Simulation summary

According to r²SCAN, monoclinic Au3RuLa4 in Pm has a C44 of 17.4 GPa, a C55 of 18.8 GPa, a C66 of 24.5 GPa, a C15 of 2.6 GPa, a C25 of 1.4 GPa and a C35 of 1.5 GPa.